crystal; theory; remark; closest Zn contact distance at the base of the step [Å]; QTAIM charge at the foot of the step [e]; absolute Hirshfeld spin moment at the foot of the step [Bohr magnetons]
single rhodium adatom at an A-type step, with its square microfacet, on Zn(0001); r²SCAN+rVV10; "the adatom is metastable, as it's lower once it enters or rearranges the surface; the adatom is partly embedded, or the surface buckles under it"; 2.31; -0.63; 0.00